crystal  space group  functional  formation energy from the elements [eV atom⁻¹]
CaIrZnSn  Amm2, no. 38  DFT (r2SCAN)  -0.50